1. aminated monoclinic HfO2(001) with 3.8 × 10¹⁴ cm⁻² bridging NH2 and 3.8 × 10¹⁴ cm⁻² bridging OH, reaction MoO2Cl2 → MoO2Cl(H)* + Cl* (addition of the surface's O-H to its oxo ligand, with what it took from the surface in brackets, in which further bonds part too), 1.06 nm² cell: HSE06-D3(BJ)//r²SCAN+rVV10 (remark: not checked against measurements; other bonds change too; the slab has a lower form) final-state energy with products adsorbed, relative to reactants at infinite separation -1.83 eV